Computed values

At the LAK on r2SCAN geometries level, an In atom (bonded to 6 O; to 5 O without the defect; 2.48 Å from the defect) at interstitial H (charge +1; as a hydroxyl; nearest metals Zn at 2.3 Å, In at 2.5 Å, Zn at 2.7 Å, Zn at 2.7 Å and Zn at 2.8 Å) in amorphous In-Zn oxide (In:Zn = 1:3) (remark: such values missed their lab check, which had only other elements; a learned potential made the glass; includes a lasting rearrangement of the glass) shows a C_Q(¹¹⁵In) of -252 MHz.
According to a mean-field microkinetic model on optB88-vdW//rev-vdW-DF2 (worse than guessing on published processes), thermal ALD of Ru on Ru(10-15) from Ru(C2H5)Cp(CO)2, then HCOOH (doses: 10 Pa for 2 s then 100 Pa for 10 s, with 5 s purges) (remark: this model missed its lab check; every site acts as a step edge in the model; the precursor already loosens a ligand as it lands; the model has no sink for the precursor's carbon, so any that stays limits growth; self-limited growth) has a net per-cycle Ru growth at 300 °C of 2.5 atoms/nm² and a net per-cycle Ru growth at 400 °C of 3.7 atoms/nm².
According to optB88-vdW on rev-vdW-DF2 geometries, an ordered monolayer of the thiol C18H38S (R-SH → RS* + H*, R = octadecyl, H* on a surface anion) on bare anatase TiO2(101) (3.45 molecules per nm², 2 per cell) (remark: this kind of calculation missed its lab check; such changes were mostly too negative; protons moved, so the layer isn't quite the equation's product) has a ΔΦ (vacuum level shift, no band bending) of -1.71 eV.
According to r2SCAN+rVV10, the reaction Si-F + H2 → Si-H + HF of one molecule with one Si-F bond in fluorosilicate glass (SiOF) with 7% F (modelled as Si36F8O68) (at one 1.59 Å bond picked for a low transition state, with the attacked Si bonded to F at 1.59, O at 1.60, O at 1.60 and O at 1.62 Å, and the leaving F to 1 Si) (remark: the glass is a bond-switching model) has a ZPVE contribution to the reactant-complex energy (w.r.t. the infinitely separated molecule and glass) of 0.03 eV, a zero-point correction to E_TS, with the free gas and the empty glass as reference of 0.13 eV and a ZPE of products minus ZPE of reactants (free gas and empty glass as reactants, by-product removed to the gas phase) of 0.15 eV.
According to PBEsol ΔSCF on r2SCAN+rVV10 geometries, a C atom (bonded to 2 H, N and C; one of 4 alike) of gaseous tetrakis(ethylmethylamido)tin (Sn(NEtMe)4) (isolated molecule) has a C 1s ionization potential (IP, relative to vacuum, aligned to one experimental line) of 290.80 eV and a C 1s core-level shift with respect to C bound to 4 H atoms in gaseous CH₄ of -0.04 eV.
At the r2SCAN ΔSCF on r2SCAN+rVV10 geometries level, a surface N atom (bonded to 2 H and 2 Si; donating 2 H bonds to N; 1.4 Å below the adsorbate-free surface's top heavy atom) beside the adsorbed product of the step N-H* + WCl5 → N-WCl4* + HCl on NH₂/NH-terminated β-Si₃N₄(0001) with 6.0 NH₂ nm⁻² and 6.0 NH nm⁻² (coverage 0.67 per nm²) (remark: its lab check passed, but had no case like this; the product may have lower forms) shows a N 1s binding energy (referenced to the vacuum level of the adsorbate-free surface, calibrated to one measured line) of 403.07 eV, a N 1s CLS relative to the substrate component of 2.65 eV, a N 1s initial-state shift vs. the substrate line of 2.15 eV and a final-state (screening) contribution to the N 1s binding energy shift from the substrate line of 0.50 eV.
At the transition-state theory on r2SCAN+rVV10 level, the reaction O-H* + Ru(chd)(CO)3 → O-Ru(CO)3(chd·H)* (Ru(chd)(CO)3 = tricarbonyl(1,3-cyclohexadiene)ruthenium) at a full inhibitor layer of (dimethylamino)trimethylsilane (bound by SiMe3(NMe2) + H* → SiC3H9* + C2H7N; 0.7 per nm²) on methylated a-SiO₂ (SiOCH model) with 2.8 Si-CH₃ and 1.4 OH per nm² (1.45 nm² cell, gas at 10 Pa) (remark: not checked against measurements; from a constrained structure, not a true saddle; one patch of a glass that a learned potential made; the slab may have a lower form; with estimated vibrations) shows a log10 of the pre-exponential factor for the reaction from the adsorbed state in s⁻¹ at 250 °C of 11.5 and a log10 of the first-order rate constant for reaction of the adsorbed species, in s⁻¹, at 250 °C of -26.8.
At the r2SCAN+rVV10 level, the reaction OH(surface) + HCl(g) → Cl(surface) + H2O(g) on OH-covered m-HfO₂(001) with 7.6 nm⁻² bridge-bonded OH, after one-for-one Cl-for-OH exchange of 0.9 OH nm⁻² (1.05 nm² cell) (remark: not checked against measurements) shows an average reaction energy from zero to this coverage of 0.08 eV.
According to HSEsol, the complex formed by substitutional F on the O site and substitutional Mg on the Ga site in beta-Ga₂O₃ (space group C2/m) (in its lowest form at each charge) (remark: the supercell may bias an open shell's anisotropy; not checked against measurements) has a lowest principal value of the elastic dipole tensor for q = +1, E_F = E_VBM (positive = expansive) of 3.1 eV, a middle principal elastic dipole moment at charge +1, Fermi level at VBM (sign convention: positive expands the crystal) of 6.2 eV and a highest principal component of the elastic dipole tensor, P_max (charge state +1, Fermi level at the valence band maximum, positive for expansion of the host) of 7.4 eV.
At the ωB97M(2)//PBE0-D3(BJ) level, the gas-phase reaction Ge(OiPr)2 → Ge(OH)(OiPr) + propene (remark: not checked against measurements) shows a Δ‡H at 298 K (one step) of 253.6 kJ/mol.
At the r²SCAN level, interstitial H atom in the vicinity of the a-HfO₂/a-In₂O₃ interface (1.7 Å into the amorphous In2O3 from interface 2, bonded to 1 O at charge +1, bonded to 2 In at charge -1, Fermi level at the VBM of amorphous In2O3, against H2 molecules) (remark: one site in one model; not checked against measurements) shows a defect formation energy in charge state +1 of -2.93 eV and a defect formation energy in charge state -1 of 3.02 eV.
At the r2SCAN with semicore states level, the 30 In atoms in amorphous indium gallium zinc oxide with an atomic ratio of In:Ga:Zn = 5:1:6 (defect-free, quenched sample 1) (remark: such values missed their lab check, which had only other elements; a learned potential made the glass) shows a ¹¹⁵In C_Q magnitude averaged over all sites of 224 MHz, a mean absolute ¹¹⁵In quadrupolar coupling constant C_Q over the 13 sites coordinated by 5 O atoms of 253 MHz and a mean absolute ¹¹⁵In quadrupolar coupling constant C_Q over the 15 sites coordinated by 6 O atoms of 189 MHz.
At the r²SCAN level, an O vacancy near the interface of SiO2 on Si3N4 (0.2 Å into the amorphous Si3N4 from interface 1, at a site bonded to 2 Si) (remark: one site in one model; one charge is only metastable; the defect moves or rebonds away from this site; the same calculation in HSE06 missed its lab check) shows an E_t − E_v (+1/0), a-Si₃N₄ of -1.31 eV.
When MgB2 (P6/mmm) is measured, a = 3.083, c = 3.52 Å (polycrystal, from 98% crystalline boron). According to PBEsol, hexagonal MgB₂ has a lattice parameter a of 3.064 Å and a unit-cell parameter c of 3.498 Å.
According to RPBE//rev-vdW-DF2, CH₃C* → CH₂C* + H* on the Si-terminated Mo₅Si₃(110) surface (remark: not checked against measurements) has a reaction energy with each species adsorbed separately of 0.09 eV.
According to r2SCAN-D4//ωB97X-D3(BJ), the gas-phase dissociative ionization e⁻ + SnH2(py) → SnH2⁺ (as loosely held pieces) + pyridine + 2 e⁻ (py: pyridine) (remark: not checked against measurements) has a minimum energy thermochemically required for the reaction at 0 K of 8.82 eV.
According to r2SCAN+SOC + Boltzmann transport with a constant mean free path, CaIn (space group Pm3̄m) (r2SCAN structure) (remark: not checked against measurements; the lattice has imaginary phonons at 295 K in one or more functionals) has a relative resistivity change in a transverse magnetic field (orbital effect, averaged over three axes, B times mean free path of 100 T nm) of 1.1 %, a relative resistivity change in a transverse magnetic field (orbital effect, averaged over three axes, B times mean free path of 1000 T nm) of 26 %, a longitudinal Lorentz-force magnetoresistance Δρ/ρ_0 (three-axis mean, B × mean free path = 100 T nm) of 0.050 % and a longitudinal Lorentz-force magnetoresistance Δρ/ρ_0 (three-axis mean, B × mean free path = 1000 T nm) of 1.4 %.
According to r²SCAN, an In atom (neighbours O at 2.11, 2.13, 2.14, 2.19 and 2.27 Å; nearest metal In at 3.12 Å; 5.43 Å from the defect) at an O vacancy holding one H (charge 0; as H on metal; the missing O was bonded to 4 In; nearest metals In at 1.9 Å, In at 2.3 Å, Zn at 2.6 Å, In at 2.8 Å and In at 2.9 Å) in amorphous indium gallium zinc oxide with an atomic ratio of In:Ga:Zn = 10:1:1 (remark: a learned potential made the glass; it may ionize in a larger cell; this form is never the stable one in HSE06) has a s-like net spin within the atom's PAW radius of 0.003 electrons, an α minus β p-electron population in the atom's PAW sphere of 0.000 electrons and a d-orbital spin population in the atom's PAW sphere of 0.000 electrons.
According to r2SCAN with HSE06 band edges + a polaron self-interaction correction, substitutional Er on the Zr site in ordered Hf₀.₅Zr₀.₅O₂ (space group Cmmm) (remark: this method missed its lab check on levels) has a ZPL energy for electron capture by the 0 charge state of 4.74 eV, a reorganization energy for electron capture by the q = 0 defect of 1.17 eV, a ⟨ħω⟩ (e⁻ capture, initial q = 0) of 49 meV, a lower limit on the Huang–Rhys factor for electron capture by a center of charge 0 of 24.0, a classical energy barrier to non-radiative electron capture by the defect in charge state 0 of 2.72 eV and an emission linewidth at 300 K for electron capture by the 0 charge state of 0.66 eV.
At the rev-vdW-DF2 level, NH adsorbed on Al-terminated RuAl(100) shows a net atoms-in-molecules (AIM) charge of the adsorbate of -1.44 e, an adsorption-induced work function change at a coverage of one adsorbate per 1.07 nm² of 0.11 eV and a top harmonic vibrational frequency of the adsorbed species of 3319 cm-1.
At the RPBE//rev-vdW-DF2 level, the (110) surface of IrSi (space group Pnma) (outer planes as cut: Si/Ir2/Si/Si at depths of 0.0/0.5/1.0/1.4 Å, axes: 5.6 × 3.3 × 6.3 Å) (remark: not checked against measurements) shows a surface energy of 1.86 J m⁻².
At the B3LYP-D4/C-PCM level, germanium Ge-Ge bond oxidation (aqueous, oxidizer H₂O₂, cluster model Ge(GeH₃)₃-GeH₃) (3 further explicit waters, etchant at 1 mol/L, one-step oxidation) (remark: this method missed its lab check; B3LYP-D4 and ωB97M-V disagree, so the saddle may be misplaced; ωB97M-V's barriers for Ge and SiGe are far above those from measured etch rates) shows a Gibbs free energy increase at 25 °C between the two points that define the ωB97M-V barrier of 144.4 kJ/mol.
At the LAK + Boltzmann transport with a constant mean free path level, Y₂Cu₂In (space group P4/mbm) (r2SCAN structure) (remark: not checked against measurements) shows a relative resistivity change in a transverse magnetic field (orbital effect, averaged over three axes, B times mean free path of 100 T nm) of 2.8 %, a relative resistivity change in a transverse magnetic field (orbital effect, averaged over three axes, B times mean free path of 1000 T nm) of 44 %, a longitudinal Lorentz-force magnetoresistance Δρ/ρ_0 (three-axis mean, B × mean free path = 100 T nm) of 1.1 % and a longitudinal Lorentz-force magnetoresistance Δρ/ρ_0 (three-axis mean, B × mean free path = 1000 T nm) of 15 %.
At the rev-vdW-DF2 level, the reaction Sc(Me-amd)3(g) + 3 Al(C2H5)3(g) → Al3Sc(s) + 3 CH3CHNCH3(g) + 9 C2H4(g) + 3 HCN(g) + 6 H2(g) (Me-amd: N,N'-dimethylacetamidinate) (remark: this method missed its lab check, putting depositions too far uphill) shows a reaction energy (electronic) of 16.09 eV, a Gibbs reaction energy at 200 °C, all gases at 1 bar each of 3.20 eV, a Gibbs reaction energy at 300 °C, all gases at 1 bar each of 0.92 eV and a Gibbs reaction energy at 400 °C, all gases at 1 bar each of -1.33 eV.